Computed values

crystal	symmetry	system	functional	remark	result
Sn3SiC4	Amm2	Imm2 order	PBE	-	volume per atom 14.8 Å³/atom
Bi4ZnNiLa2	P-4m2	under 4 GPa pressure	PBE	-	computed E_g 0.00 eV
AlGaInAs3	Cm	under uniaxial strain of -0.5% in the [001] direction	PBEsol+D3	-	computed smallest direct gap 0.693 eV
ordered MoSe0.5Te1.5	P3m1	+0.5% isotropic strain within the (0001) plane	rev-vdW-DF2	-	energy difference ΔE with respect to the unstrained lattice 0.551 meV atom⁻¹; average in-plane stress (tensile positive) 0.772 GPa
SnZrPb2O6	R3m	-	SevenNet-l3i5 (machine-learned potential)	-	elastic constant C44 34.87 GPa
MoNbN2	P6_3/mmc	-	PET-OMAD-S (machine-learned potential)	-	elastic constant C44 232.4 GPa
ordered In0.5Ga0.5N	Cm	under uniaxial strain of -0.5% in the [001] direction	GFN1-xTB (tight binding)	-	volume per atom 14.9 Å³/atom
LaNdH6	R-3m	+1.5% biaxial strain in the (0001) plane	PBEsol	-	N(E) within ~0.2 eV of E_F 0.218 states/eV per atom; spin polarisation of the electronic states near the Fermi level 89.38 %; largest on-site spin moment 3.127 μB
Pb3Si	P3m1	-	PBEsol	-	ρ_calc 7.738 g/cc; average nearest-neighbor distance 2.753 Å; a-axis length 4.525 Å; mean Pb-site bond distance (CN = 4) 2.881 Å
Cu2InAlO4	Imm2	-	r²SCAN	doubtful	orientationally averaged effective hole mass (harmonic average) 3.290 m_0
monoclinic aluminum niobate	C2/m	under uniaxial strain of +1.2% in the [100] direction	revPBE	-	volume per atom 12.3 Å³/atom
GeSi11	R3	-	GFN1-xTB (tight binding)	-	volume per atom 22.2 Å³/atom
AgBiO2	P6_3/mmc	-	r²SCAN	without LO-TO splitting	maximum zone-center phonon frequency (no LO-TO splitting) 599 cm-1
GeSi3C3Sn	P3m1	under uniaxial strain of -0.5% in the [1-100] direction	PBEsol	-	a-axis length 3.340 Å; ρ_calc 4.657 g/cc; average nearest-neighbor distance 1.962 Å; longest Ge bond length in the first coordination shell 2.290 Å
ordered Sc0.8In0.2N	R-3m	+2.4% isotropic strain within the (0001) plane	PBE	-	(0001) out-of-plane strain -1.098 %
InTe	P63/mmc	-	MACE-MPA-0+D3(BJ) (machine-learned potential)	-	VRH shear modulus G 11.87 GPa; E_VRH 30.35 GPa; elastic constant C11 49.74 GPa; elastic constant C12 20.17 GPa; elastic constant C13 10.63 GPa; elastic constant C33 31.65 GPa